DFT results

slab model of the tetragonal Hf0.5Zr0.5O2 (100) surface (P42/nmc, free-standing, 8 cation layers), indexing cell: 3.6 × 3.6 × 5.2 Å, cation order: alternating Hf/Zr planes, biaxial strain: -3%, adsorbates: none
functional: r²SCAN+rVV10
remark: not checked against measurements; the film left that phase as it relaxed, and what it became depends on the search
interlayer spacing between cation layers 7 and 8 (numbered from the surface with the higher vacuum level): 1.660 Å

isolated slab with 8 metal-atom layers built from bulk ferroelectric Pca21 HfO2 in the (101) orientation, polar axis along c, under +1.5% biaxial strain, clean surfaces
functional: r²SCAN+rVV10
remark: not checked against measurements; it may have no barrier to the lower form; only metastable
interlayer separation Δz between cation planes 7 and 8 (plane 1 at the positive polar surface): 1.536 Å